Formula  Symmetry  System  Functional  Theoretical energy band gap [eV]
Ca6ZrSe8  Fm-3m, #225  ε_biax = -1.5% in the (001) plane  DD-r²SCANH  3.09
Al3Ga2PAs4  Imm2, #44  at p = 0.5 GPa  r²SCAN  1.74